According to rev-vdW-DF2, Al(dmap)(CH3)2 adsorbed on Al-terminated NiAl(100) (dmap: 1-dimethylamino-2-propoxide) (remark: some starts fell apart, so it may be short-lived) has an adsorbate Al–O bond length of 1.92 Å, an adsorbate C–O bond length of 1.45 Å and a r_max(C–N), adsorbate-internal bonds of 1.51 Å.